| crystal | symmetry | system | functional | remark | result |
|---|---|---|---|---|---|
| NbTi2SSe5 | P3m1 | - | HSE06 | doubtful: it includes the strain energy of another functional's geometry | formation energy -1.19 eV/atom |
| PbWS2Se2 | P-3m1, no. 164 | cell parameters taken from SnWS2Se2 | r2SCAN+rVV10 | - | ⟨dNN⟩ 2.597 Å; ⟨dNN⟩ (Pb site, 6-fold coordination) 2.622 Å |
| RbVBr6 | F-43m, no. 216 | - | HSE06 | - | density 3.452 g/cm³; ⟨dNN⟩ 2.586 Å; lattice parameter a 10.58 Å; ⟨dNN⟩ (Rb site, 12-fold coordination) 3.748 Å |
| Ta4ReSe10 | Cm, no. 8 | - | r2SCAN+rVV10 | - | density of electronic states g(E) within roughly 0.4 eV on either side of the Fermi level 0.397 states/eV per atom |
| LuSF | R-3m, no. 166 | applied [0001]–[11-20] shear of +3.38% | HSE06 | doubtful | CBM effective mass 0.53 m_e |
| PdCu | R-3m | - | PBEsol | - | power reflection coefficient at 589 nm 66.17 %; refractive index at 589 nm 2.086; imaginary refractive index (589 nm) 3.891; refractive index at 193 nm 1.107; imaginary refractive index (193 nm) 1.653 |
| 1T-zirconium diselenide | P-3m1, no. 164 | under 0.5 GPa pressure | LDA | - | atomic volume 23.1 A^3/atom |
| Pd8AgAu | P2/m, no. 10 | - | PBEsol | - | density of electronic states g(E) within roughly 0.2 eV on either side of the Fermi level 1.724 states/eV per atom |